First-principles data

tetragonal ErNi2Ge2 [I4/mmm] by r²SCAN → average volume per atom 15.6 Å3/atom
tetragonal Ca2AsBr [I4_1/amd] by GGA-PBEsol → average volume per atom 26.8 Å3/atom